Computed values

Formula; Theory; Highest zone-centre vibration of the computed cell [cm⁻¹]
cubic SrF2; PBEsol; 283.3